A C atom (in CH4Cl2HfN; bonded to 3 H and N) of the adsorbed product of the step O-HfCl3* + MeNH2 → O-HfCl2(NHMe)* + HCl (earlier: HfCl4 binds at O-H and loses Cl as HCl) on OH-terminated α-cristobalite SiO2(101) bearing 4.9 single Si–OH groups per square nanometer (at a coverage of 0.61/nm²) was studied in HSE06 ΔSCF on r²SCAN+rVV10 geometries (remark: not checked against measurements; the product may have lower forms), where its core-level C 1s binding-energy shift (relative to C bonded to 3 H and N in gaseous MeNH2) equals -0.50 eV.

A C atom (bonded to 3 H and C) of intact adsorbed Pt(MeCp)Me3 on adsorbate-free Ru (0001) facet (at a coverage of 0.99/nm²) was studied in RPBE ΔSCF on r²SCAN+rVV10 geometries (remark: not checked against measurements; partly dissociated, with a bond stretched by over 18%; at best metastable, as a reacted form is lower), where its core-level C 1s binding-energy shift (relative to C bonded to 3 H and C in gaseous Pt(MeCp)Me3, after adding the adsorbate-free surface's work function) equals -0.89 eV.

Within PBEsol ΔSCF on r²SCAN+rVV10 geometries, a C atom (in C11H24HfN3; bonded to 3 H and N; one of 6 alike) of reacted HfCp(NMe2)3 (split into C9H17HfN2 (on O) and C2H7N (with H from the slab, with no bond to the surface)) on amorphous HfO2 with 6.7 OH groups/nm² (at a coverage of 0.84/nm²) (remark: not checked against measurements; one small patch, and a learned potential made the glass; other products may be lower) is found to have a core-level C 1s binding-energy shift (relative to C bonded to 3 H and N in gaseous HfCp(NMe2)3) of -1.42 eV.